Calculated properties

| Compound | Case | Functional | Bader net atomic charge of the reacting Ru at the saddle point [e] | Bader net atomic charge of the reacting C at the saddle point [e] | Bader net atomic charge of the reacting H at the saddle point [e] |
|---|---|---|---|---|---|
| bare Ru(0001) | reaction Hf(NEtMe)4 → C12H31HfN4* + H* (by C-H scission; Hf(NEtMe)4 = tetrakis(ethylmethylamido)hafnium) at a full inhibitor layer of trimethoxy(propyl)silane (bound by Si(nPr)(OMe)3 → SiC6H15O3* + ½ H2; 1.9 per nm²), less one molecule per cell,, 1.57 nm² cell | r2SCAN+rVV10 | 0.04 | 0.26 | -0.04 |